r2SCAN meta-GGA gives InGaZnO4 (R3m) with Sn on 4% of the Zn sites (4.9×10²⁰ cm⁻³) (crystal with Ga and Zn in separate layers, periodic array of neutral dopants, at the undoped r2SCAN lattice, no spin-orbit coupling) (remark: not checked against measurements) a height of the Fermi level above the conduction band bottom in the undoped crystal with the same free-electron density and a uniform neutralising background of 1.140 eV.

r2SCAN with HSE06 band edges predicts that Er on Zn's site in Zn4SeS3 in P-43m (an ordered alloy, in the growth that favours it most, with chemical potentials relative to the elements of -2.94 eV for Er and 0 eV for Zn) (remark: the guest's 4f shell is frozen; not checked against measurements) has an E$_{f}$(q = +1, E$_{F}$ = E$_{VBM}$) of -0.45 eV, an E$_{f}$(q = -1, E$_{F}$ = E$_{VBM}$) of 5.48 eV and a ΔH$_{f}$ (E$_{F}$ = E$_{VBM}$ + E$_{g}$/2) of 1.07 eV.